First-principles data

Formula	Case	Functional	Remark	Result
bare tungsten(110)	WOCl4 adsorbed on a full inhibitor layer of aniline (bound by aniline → C6H6N* + ½ H2; 2.7 per nm²), 1.48 nm² cell	optB88-vdW//r²SCAN+rVV10	not checked against measurements; the adsorbed precursor is ionized, so this holds only at about one per cell	molecular E_ads, negative for exothermic adsorption -1.89 eV
bare cubic TaN(100), distorted versus amorphous SiO2 with 4.1 OH per nm²	initial uptake of dicarbonyl(cyclopentadienyl)(ethyl)ruthenium with no inhibitor, precursor at 10 Pa	transition-state theory on rev-vdW-DF2//r²SCAN+rVV10 (no better than guessing on published processes)	this method missed its lab check on sticking probabilities; first steps on ideal surfaces, not a film's selectivity; one patch of a glass that a learned potential made; the slab has a lower form; this approach missed its lab check on selectivity; uptake on SiO2 is rough; uptake on TaN(100) may be too high	log10 of the uptake rate on TaN(100) over that on SiO₂ at 150 °C 6.7; log10 of the uptake rate on TaN(100) over that on SiO₂ at 250 °C 6.4; log10 of the uptake rate on TaN(100) over that on SiO₂ at 350 °C 6.2
amorphous SiO₂ surface bearing 4.1 OH groups per nm²	reaction O-H* + Ru(EtCp)(NC4H4) → O-Ru(EtCp)* + pyrrole (Ru(EtCp)(NC4H4) = (ethylcyclopentadienyl)(pyrrolyl)ruthenium) at a full inhibitor layer of (dimethylamino)trimethylsilane (bound by SiMe3(NMe2) + H* → SiC3H9* + C2H7N; 2.8 per nm²), less one molecule per cell,, 1.45 nm² cell	HSE06-D3(BJ)//r²SCAN+rVV10	not checked against measurements; from a constrained structure, not a true saddle; one patch of a glass that a learned potential made; the slab has a lower form; the top may be a constrained point on the way into the layer	TS energy relative to separated reactants 0.50 eV; surface reaction barrier starting from the adsorbed state 1.28 eV; ΔETS, inhibited minus uninhibited surface, each at its best site 0.90 eV
amorphous Al₂O₃ surface bearing 7.2 OH groups per nm²	MoO2Cl2 adsorbed on a full inhibitor layer of octylphosphonic acid (bound by OctPO3H2 → OctPO3H2*; 4.5 per nm²), 1.11 nm² cell	optB88-vdW//r²SCAN+rVV10	not checked against measurements; one patch of a glass that a learned potential made; the reference layer relaxed to a lower form; the slab has a lower form	molecular E_ads, negative for exothermic adsorption -0.51 eV
amorphous WO3 with 4.1 OH per nm² (a model of tungsten's native oxide), carrying the product of O-H* + RuCp2 → O-Ru(C5H5)* + CpH	reaction Ru(C5H5)* + H2 → RuH(C5H5)* + H* (with that H on an atom that held the fragment), 1.46 nm² cell, gas at 10 Pa	transition-state theory on rev-vdW-DF2//r²SCAN+rVV10	not checked against measurements; one patch of a glass that a learned potential made; the path was followed in a higher electronic state; the precursor's own reaction is doubtful; the product can fall back, so it assumes a further step that takes 1 s	log10(r_net / s⁻¹) per site at 150 °C, competing reactions neglected -21.6; log10(r_net / s⁻¹) per site at 250 °C, competing reactions neglected -19.5; log10(r_net / s⁻¹) per site at 350 °C, competing reactions neglected -18.0; log10(r_net / s⁻¹) per site at 450 °C, competing reactions neglected -17.0
bare (010) surface plane of NiSi (Pnma indexing, shortest cell edge along b)	tetrakis(ethylmethylamido)hafnium adsorbed, 2.26 nm² cell	optB88-vdW//r²SCAN+rVV10	not checked against measurements; the slab has a lower form	molecular E_ads, negative for exothermic adsorption -2.52 eV
HfO₂ (amorphous, 6.7 surface F per nm²)	reaction Mo(CO)6 → Mo(CO)5* + CO, 1.19 nm² cell, gas at 10 Pa	transition-state theory on ωB97M-V//r²SCAN+rVV10	r2SCAN+rVV10 missed its lab check on sticking probabilities; one patch of a glass that a learned potential made; the slab has a lower form	log10(k_−1/s⁻¹) for the reverse step at 250 °C 8.1; log10 of the reactive sticking coefficient at 250 °C -10.7
bare Mo(110)	Mo(CO)6 adsorbed on a full inhibitor layer of acetic acid (bound by AcOH → C2H3O* + O* + ½ H2; 3.9 per nm²), less one molecule per cell,, 1.54 nm² cell	r²SCAN+rVV10	-	minimum interatomic distance between O of the adsorbed molecule and Mo of the substrate surface 3.15 angstrom; vertical position of the precursor's Mo atom relative to the topmost non-hydrogen atom of the unperturbed layer, positive above 2.1 angstrom; net Bader charge of the adsorbed molecule -0.06 e